DFT results

the reaction MoCpN(CO)* → MoCp(CO)* + N* on Mo(110) was studied in harmonic transition-state theory on optB88-vdW//rev-vdW-DF2 (remark: the same calculation in rev-vdW-DF2 missed its lab check on barriers), where its log10 of the rate constant of the forward reaction in s⁻¹ at 200 °C equals 4.5, its log10 of the rate constant of the forward reaction in s⁻¹ at 300 °C equals 6.1 and its log10 of the rate constant of the forward reaction in s⁻¹ at 400 °C equals 7.1. Within HSE06+rVV10 on r2SCAN+rVV10 geometries, one Cs atom on free-standing graphene with a 21.8° tilt boundary of pentagons and heptagons (remark: the same calculation in r2SCAN+rVV10 missed its lab check) is found to have an E_b at the lowest-energy site, relative to the free atom (positive = bound) of 2.17 eV, an energy at the top of the pass-through barrier, relative to the atom far from the sheet of 14.49 eV, an energy at the most stable site relative to an adatom on the pristine sheet of -0.52 eV and an energy relative to an adatom on the pristine sheet at the transition state for passing through of 16.14 eV. The reaction Si-O + HCl → Si-Cl + H-O of one molecule with one Si-O bond in bridged organosilica glass (SiCOH) with 25% CH2 and 75% O bridges (simulated as Si32C16O48H32) (for one representative 1.62 Å Si–O bond, attacked Si coordinated by 4 O, leaving O by 2 Si, Si–O–Si angle 144°) was studied in r2SCAN on r2SCAN+rVV10 geometries (remark: barely checked against measurements; the glass is a bond-switching model; probably about 0.2 eV too low, to judge by coupled cluster on molecules; the attacked bond doesn't fully break), where its barrier height ΔE‡ relative to the infinitely separated molecule and glass equals 1.69 eV and its activation energy E_a from the lowest-energy pre-reaction state at the bond equals 1.79 eV. Within r2SCAN+rVV10, wurtzite AlN with Sc on 25% of the cation sites ((0001) film at -3% biaxial strain, one quasi-random Al36Sc12N48 cell, uniform polarization reversal through the layered hexagonal structure) is found to have a half of the polarisation reversal 2P_s along the c-axis of 134.4 μC/cm², an average anion displacement relative to the cations of 1.254 Å and a path-averaged Z* per anion of -2.91 e. The reaction O-H* + Ru(chd)(CO)3 → O-Ru(CO)3(chd·H)* (Ru(chd)(CO)3 = tricarbonyl(1,3-cyclohexadiene)ruthenium) at a full inhibitor layer of butylphosphonic acid (bound by BuPO3H2 + OH* → PC4H10O3* + H2O; 3.4 per nm²) on a-SiO2 (4.1 OH/nm²) (1.45 nm² periodic slab, gas held at 10 Pa) was studied in transition-state theory on HSE06-D3(BJ)//r2SCAN+rVV10 (remark: not checked against measurements; from a constrained structure, not a true saddle; one patch of a glass that a learned potential made; the final products' energy is unknown; the slab has a lower form; with estimated vibrations), where its log10 of the net rate per site in s⁻¹ at 150 °C, for this reaction in the absence of competing ones equals -59.4, its log10 of the net rate per site in s⁻¹ at 250 °C, for this reaction in the absence of competing ones equals -48.4 and its log10 of the net rate per site in s⁻¹ at 350 °C, for this reaction in the absence of competing ones equals -40.9. Within CCSD(T)//ωB97X-D3(BJ), the gas-phase ion-pair formation e⁻ + InMe(SH) → InMe⁺ + SH⁻ + e⁻ (remark: not checked against measurements) is found to have a thermodynamic threshold (T = 0 K) of 6.93 eV. Within PBE0-D3(BJ)//ωB97X-D3(BJ), the gas-phase dissociative ionization e⁻ + MoCl4(OtBu) → MoCl3(OtBu) + Cl⁺ + 2 e⁻ (remark: not checked against measurements) is found to have a thermodynamic threshold (T = 0 K) of 15.39 eV. Within CCSD(T)//ωB97X-D3(BJ), the gas-phase DEA reaction InFI2 + e⁻ → InI2⁻ + F (remark: not checked against measurements) is found to have a thermodynamic threshold (T = 0 K) of 1.19 eV. The reaction Si-CH3 + H2 → Si-H + CH4 of one molecule with one Si-CH3 bond in hydrogenated a-SiCN containing 39 atom % H (Si36N22C28H54 supercell) (one bond chosen for a low TS, 1.87 Å long, coordination 2 N + 2 C at the attacked Si and 3 H + 1 Si at the leaving C, angles to the bond at that C 109°, 110°, 114°) was studied in r2SCAN+rVV10 (remark: the glass is a bond-switching model), where its calculated E_LUMO − E_HOMO at Γ for the starting cell without the molecule equals 3.81 eV, its calculated E_g(Γ) of the cell in the reactant complex equals 3.85 eV, its calculated E_g (Γ point, TS) equals 3.75 eV and its calculated Γ-point electronic gap of the cell in the reaction's final state equals 3.80 eV. One H2 molecule in amorphous-phase HfO2 (guest stationary in the most stable position of one cell, its centre 1.44 Å from the nearest atom of the empty glass, nearest guest–host pair H–O at 1.88 Å) was studied in r2SCAN+rVV10 (remark: a learned potential made the glass; bonds of the glass change; for the intact gas, which may also react with the glass), where its highest harmonic vibrational wavenumber of the guest in the rigid glass equals 4050 cm⁻¹, its 2nd highest harmonic vibrational wavenumber of the guest in the rigid glass equals 1060 cm⁻¹, its harmonic vibrational frequency of the guest's 3rd highest mode with the glass atoms frozen equals 950 cm⁻¹, its harmonic wavenumber ν̃ of the 4th highest guest mode in a rigid glass matrix equals 640 cm⁻¹, its harmonic wavenumber ν̃ of the 5th highest guest mode in a rigid glass matrix equals 420 cm⁻¹ and its harmonic wavenumber ν̃ of the 6th highest guest mode in a rigid glass matrix equals 310 cm⁻¹. Within r2SCAN+rVV10//rev-vdW-DF2, the elementary step SiH2N(C(CH3)(NCH3))(CH3)* → SiHN(C(CH3)(NCH3))(CH3)* + H* on the (111) surface of nickel (remark: not checked against measurements) is found to have a ΔE_rxn (species adsorbed separately) of -0.20 eV. Within TASK, the hydrogen interstitial (H_i) in the vicinity of the monolayer MoS2/a-HfO2 interface (interface 1, depth 4.3 Å into a-HfO2, CN(Hf) = 1 and CN(O) = 1 for charge +1, CN(Hf) = 2 for charge -1) (remark: one site in one model; a metastable level in HSE06; its depth differs with its charge; the same calculation in HSE06 missed its lab check) is found to have a defect level (0/-1) above the valence band edge of monolayer MoS2 of 0.59 eV. Within transition-state theory with Eckart tunneling on CCSD(T)//ωB97X-D3(BJ), the gas-phase addition reaction of CrO2Cl2 with CH3OH giving CrO(CH3O)(OH)Cl2 (remark: not checked against measurements; may be far slower at low pressure; its basis overbinds saddles with such heavy atoms, so the barrier is probably too low) is found to have a log₁₀[k_∞(100 °C)/(cm³ molec⁻¹ s⁻¹)] of -33.9, a log₁₀[k_∞(200 °C)/(cm³ molec⁻¹ s⁻¹)] of -29.9, a log₁₀[k_∞(300 °C)/(cm³ molec⁻¹ s⁻¹)] of -27.2 and a log₁₀[k_∞(400 °C)/(cm³ molec⁻¹ s⁻¹)] of -25.3. Within DFT (r2SCAN), a Ga atom (bonded to 4 O; 3.61 Å from the defect) at interstitial H (charge -1; as H on metal; nearest metals Ga at 1.5 Å, Ga at 3.6 Å, Ga at 3.6 Å and Zn at 3.9 Å) in low-density amorphous InGaZnO4 (4.75 g/cm³) (remark: not checked against measurements; a learned potential made the glass; usually not the lowest form at this charge; without the cell's charged background, about 0.2 eV higher per unit of positive charge; with the core hole its sign may differ) is found to have a Ga 1s binding energy shift in the initial-state approximation, relative to the Ga mean in the pristine film of -0.61 eV and an initial-state chemical shift of the Ga 1s XPS binding energy from the same atom's defect-free value of -0.07 eV. Interstitial C in β-Ga2O3 (C2/m) (net spin 1 μB at charge +3 and 0 μB at charge +2, in a metastable form at charge +3) was studied in DD-r2SCAN (remark: one charge is never the lowest (negative U)), where its trap level E_t − E_v (3+/2+) equals 1.62 eV and its trap depth E_c − E_t (3+/2+) equals 3.93 eV. Within DFT (r2SCAN), an O atom (neighbours Zn at 1.82 Å (which has 3 O), Zn at 1.94 Å (4 O), Zn at 1.94 Å (4 O); 3.07 Å from the defect) at an O vacancy holding one H (charge 0; as H on metal; the missing O was bonded to 1 Ga and 3 Zn; nearest metals Ga at 1.7 Å, Zn at 2.1 Å, Zn at 2.1 Å, Zn at 2.5 Å and Ga at 3.2 Å) in amorphous Ga-Zn mixed oxide with a molar Ga-to-Zn ratio of 1:5 (remark: a learned potential made the glass; this form is never the stable one in HSE06) is found to have a N_s↑ − N_s↓ in the atom's PAW sphere of 0.004 electrons and a p-orbital spin population in the atom's PAW sphere of 0.050 electrons. An O atom (bonded to 2 In and 1 Zn; 3.92 Å from the defect) at an O vacancy (charge +2; the missing O was bonded to 1 In and 3 Zn; nearest metals Zn at 1.7 Å, In at 2.0 Å, Zn at 2.6 Å, Zn at 3.1 Å and Zn at 3.2 Å) in amorphous In-Zn mixed oxide with a molar In-to-Zn ratio of 1:3 was studied in DFT (r2SCAN) (remark: such values missed their lab check; a learned potential made the glass), where its C_Q (e²qQ/h) of ¹⁷O equals 3.88 MHz and its η_Q equals 0.86. an isolated pair of neutral Cl and K atoms (lowest electronic state found) was studied in scalar-relativistic r2SCAN, where its gap from the lowest to the next electron configuration found with the atoms 1.4 Å apart equals 0.23 eV and its gap from the lowest to the next electron configuration found with the atoms 1.5 Å apart equals 0.85 eV. bond scission in cyclo[C(C(C)(CH3))CHCHC(CH2)CHCH]* that forms cyclo[C(C(C)(CH3))CHCHC(CH)CHCH]* and an adatom of H on Ru(10-11) was studied in optB88-vdW//rev-vdW-DF2 (remark: not checked against measurements), where its ΔE_rxn (species adsorbed separately) equals 0.02 eV. Within scalar-relativistic r2SCAN, the B + Te system (two neutral atoms in free space) (pair energy minus the sum of the isolated-atom energies, lowest state found) (remark: not checked against measurements) is found to have a pair potential V(r) at r = 0.15 Å of 8597.2 eV, a pair potential V(r) at r = 0.2 Å of 5049.1 eV, a pair potential V(r) at r = 0.25 Å of 3164.5 eV, a pair potential V(r) at r = 0.3 Å of 2083.9 eV, a pair potential V(r) at r = 0.35 Å of 1442.1 eV and a pair potential V(r) at r = 0.4 Å of 1041.5 eV. LaGaBi2 (P6/mmm, hexagonal) (r²SCAN geometry) was studied in LAK (remark: without dispersion, so weakly bound layers or chains may lie too far apart), where its areal ballistic conductance for transport normal to the (0001) plane equals 0.338 ×10¹⁵ S/m², its areal ballistic conductance for transport normal to the (10-10) plane equals 0.174 ×10¹⁵ S/m², its areal ballistic conductance for transport normal to the (11-20) plane equals 0.172 ×10¹⁵ S/m² and its areal ballistic conductance for transport normal to the (10-11) plane equals 0.321 ×10¹⁵ S/m². the transition state of the gas-phase reaction Al(CH3CH(CH3)O)(CH3)2 + SiH3NHSiH3 → Al(N(SiH3)2)(CH3)2 + CH3CH(CH3)OH (singlet path; second reactant: a molecular model of an imide bridge; surface modeled: silicon nitride) was studied in ωB97X-D3(BJ), where its d(Al–O) of the breaking bond equals 1.87 Å, its Al-O Mayer bond order (breaking bond) equals 0.68, its d(H–N) of the breaking bond equals 1.31 Å, its H-N Mayer bond order (breaking bond) equals 0.41, its Al···N separation in the nascent bond equals 1.98 Å and its Al–N Mayer bond order (forming bond) equals 0.57. atomic H adsorbed on Si-terminated C54-TiSi2(111) precovered with 7.3 Cl per nm² (1.36 nm² cell) was studied in rev-vdW-DF2 (remark: this method missed its lab check on clean surfaces; the surface itself rearranges; the layer has a lower arrangement that the search missed; may include a further rebuilding of the surface), where its reaction energy of formation from gaseous H2 equals -0.34 eV and its weakening of adsorption relative to the clean surface (positive if weaker) equals -0.08 eV. The reaction [S]* + HfCl4 → Cl* + [S]HfCl3* at a full inhibitor layer of butanethiol (bound by BuSH → C4H9* + S* + ½ H2; 2.7 per nm²) on pristine W(110) (1.48 nm² periodic slab model) was studied in r2SCAN+rVV10 (remark: an unconfirmed saddle), where its atoms-in-molecules (AIM) charge of the reacting W atom at the transition state equals 0.29 e, its atoms-in-molecules (AIM) charge of the reacting S atom at the transition state equals -1.08 e, its atoms-in-molecules (AIM) charge of the reacting Hf atom at the transition state equals 2.34 e and its atoms-in-molecules (AIM) charge of the reacting Cl atom at the transition state equals -0.64 e. the aqueous cleavage of the Ge-Ge bond of GeH(OH)2-GeH3 (a cluster model of germanium) by F⁻ (3 further explicit waters, etchant at 1 mol/L, associative path) was studied in PBE0-D3(BJ)/SMD//B3LYP-D4 (remark: this method missed its lab check), where its ΔG of the reactant complex vs. separated reactants (25 °C) equals 24.8 kJ mol⁻¹, its relative free energy ΔG of the adduct IM1 at 25 °C (separated reactants taken as zero) equals 49.0 kJ mol⁻¹, its G(TS2) − G(separated reactants) for the Ge–Ge bond-breaking step at 25 °C equals 111.6 kJ mol⁻¹, its Gibbs free energy of the second intermediate (bond cleaved, new group on the central atom) relative to the separated reactants at 25 °C equals 107.5 kJ mol⁻¹, its ΔG(TS3, Ge–O formation) vs. separated reactants at 25 °C equals 116.5 kJ mol⁻¹ and its free-energy change for forming the third intermediate (cleaved bond, new group at the reaction centre) from the separated reactants at 25 °C equals 111.4 kJ mol⁻¹. the aqueous cleavage of the Si-O bond of Si(CH3)3-OSi(OH)3 (a cluster model of a silylated oxide or low-k film) by water (helped by HF) (3 more waters included explicitly, 1 mol dm⁻³ etchant, proceeds directly with no adduct) was studied in PBE0-D3(BJ)/SMD//B3LYP-D4 (remark: this method missed its lab check), where its maximum Gibbs energy rise from the reactants or any minimum to a later transition state at 25 °C equals 109.4 kJ mol⁻¹ and its log10 of the Eyring rate constant per bond (s⁻¹) at 25 °C and 1 M etchant equals -6.4. Within ωB97M-V//ωB97X-D3(BJ), the gas-phase protolysis TiI4 + N2H4 → Ti(NH2NH)I3 + HI (remark: this method missed its lab check on activation energies) is found to have a TS enthalpy at 298 K relative to separated reactants (singlet pathway, step 1 of 2) of -24.7 kJ mol⁻¹. Within B2GP-PLYP-D3(BJ)//ωB97X-D3(BJ), gaseous WS2⁻ (quartet, anion of: tungsten disulfide) (remark: the doublet is spin-contaminated, so the true gap may differ much) is found to have an electronic spin-state splitting E_doublet − E_quartet of 0.24 eV. Within r2SCAN-D4//ωB97X-D3(BJ), the gas-phase dissociative electron attachment e⁻ + ZrCp(NMe2)3 → ZrCp(NMe2)2⁻ + NMe2 (remark: not checked against measurements; a ground state's spin is unsure) is found to have a thermodynamic threshold (T = 0 K) of 3.29 eV. Within rev-vdW-DF2, solid C8H24GeN4O4 (SMILES CN(C)[O][Ge]([O]N(C)C)([O]N(C)C)[O]N(C)C) (crystal of discrete molecules packed in P-1, 2 f.u. in the primitive cell) (remark: this method missed its lab check on differences between like compounds; this functional's sublimation energies depend on the pseudopotentials) is found to have a static-lattice sublimation energy of 112.0 kJ mol⁻¹, an estimated sublimation enthalpy ΔH_sub at 298 K (static ΔE_sub − 2RT) of 107.0 kJ mol⁻¹, a static sublimation energy without molecular relaxation of 125.4 kJ mol⁻¹ and a molecular relaxation energy (gas-phase minimum minus isolated molecule at its crystal geometry) of -13.4 kJ mol⁻¹. The reaction Mo(NMe2)3* + H2 → MoH(NMe2)2* + HNMe2 on amorphous Al2O3 surface with 7.2 OH groups per nm² after tetrakis(dimethylamido)molybdenum reacts with O-H* to form O-Mo(NMe2)3* and release dimethylamine (1.11 nm² periodic slab, gas held at 10 Pa) was studied in transition-state theory on rev-vdW-DF2//r2SCAN+rVV10 (remark: not checked against measurements; a spin crossing wasn't calculated; a structure isn't fully relaxed; one patch of a glass that a learned potential made; the path was followed in a higher electronic state; the precursor's own reaction is doubtful; the slab has a lower form), where its lg(k_rev/s⁻¹), T = 250 °C equals 5.7 and its log10 of the reaction probability per surface collision at 250 °C equals -8.6. gaseous Zr(vinyl)4 (name: tetravinylzirconium) was studied in ωB97M-V without VV10//ωB97X-D3(BJ), where its total dipole moment equals 0.01 D.